Calculated properties

r2SCAN gives rhombohedral Al4C3 (R-3m) a CBM effective mass of 0.38 m₀. r2SCAN+rVV10 predicts that RbPaAs2 (R-3m, No. 166) has a CBM effective mass of 7.50 m₀. r2SCAN predicts that α-Li2ZnGeS4 has a CBM effective mass of 1.10 m₀. r2SCAN gives sodium phosphate dibasic (P21, No. 4) a CBM effective mass of 0.51 m₀. r2SCAN predicts that SbP5O14 (Pnma, No. 62) has a CBM effective mass of 2.50 m₀. r2SCAN predicts that CsAlH5As3O12 (Cc, No. 9) has a CBM effective mass of 0.49 m₀. r2SCAN predicts that Sm2OSeF2 (P63/m, No. 176) has a CBM effective mass of 1.40 m₀. r2SCAN gives NaCd2AlO4 (I-42m, No. 121) a CBM effective mass of 0.30 m₀. r2SCAN gives AgC3O4N (Pbca) a CBM effective mass of 7.30 m₀. r2SCAN+rVV10 predicts that Rb3Ho2ErTe6 (C2/m, No. 12) has a CBM effective mass of 0.47 m₀. r2SCAN+rVV10 predicts that C22H24Cd2N6O14 (P-1, No. 2) has a CBM effective mass of 8.30 m₀. r2SCAN+rVV10 predicts that K2BaNp2S7 (I4/mmm, No. 139) has a CBM effective mass of 7.50 m₀.